Computed values

Compound; Symmetry; System; Method; Average volume per atom [Å³ per atom]
Bi₃SbTe₆; #6; +1.5% biaxial strain parallel to (001); PBE+D3(BJ); 33.6